Formula & Space group & System & Method & Result \\
\hline
NaMn2H2Si3BO11 (01-1) & P-1, No. 2 & top layer O, then H (out of HO), O, H, O (out of HO) and SiO & r2SCAN+U & filled surface-state position with respect to the VB maximum 0.17 eV; energy of the lowest unoccupied surface state below the CBM 0.56 eV; average surface stress (fxx + fyy)/2 (positive in tension) 0.5 N/m \\
Mg2ZnO3 & P-3m1 & Zn on Mg's site, in the growth that favours it most & r2SCAN with HSE06 band edges & formation energy at the VBM for charge state 0 0.28 eV \\
SrMoO4 & P21/c & O vacancy, site 4e at 0.12 0.65 0.61, in the growth that favours it most & r2SCAN with HSE06 band edges & formation energy ΔEf with the Fermi level at the center of the bandgap -0.42 eV \\
cubic Ag2O & Pn-3m & interstitial O & r2SCAN with HSE06 band edges & charge-state transition level (+/0) referenced to the VBM 0.36 eV; charge-state transition level (+/0) under the CBM 0.78 eV; charge-state transition level (0/−) referenced to the VBM 1.12 eV; charge-state transition level (0/−) under the CBM 0.02 eV \\
Mg2NiIr5B2 (110) & P4/mbm, No. 127 & top layer a half layer of Ni, then MgIr2 & DFT (r2SCAN) & workfunction 4.51 eV \\
Ga5As3Se3 & Pmm2, No. 25 & missing Se atom (V(Se)), 1b site (0, 0.5, 0.76) & r2SCAN+rVV10 with HSE06 band edges & emission FWHM at 300 K for hole capture in charge state -1 0.24 eV \\
ilmenite-type CuVO3 & R-3, No. 148 & missing Cu atom (Va(Cu)), growth conditions giving the lowest defect formation energy & r2SCAN with HSE06 band edges & formation energy ΔEf with the Fermi level at the center of the bandgap 0.42 eV \\
Co1−xPtx (x = 0.254) & Fm-3m, No. 225 & random substitutional alloy & DFT (r2SCAN) & average NN distance d(Co–Co) 2.55 Å; mean nearest-neighbor Co–Pt bond distance 2.61 Å; average NN distance d(Pt–Pt) 2.69 Å \\